r2SCAN+rVV10 gives cubic Ba2HfZrS6 (barium hafnium zirconium sulfide) in No. 225 a highest NQR transition frequency for S of 0.672 MHz. r2SCAN predicts that cubic Sr2PtZrO6 (strontium platinum zirconium oxide) in No. 225 has a highest NQR transition frequency for O of 1.83 MHz.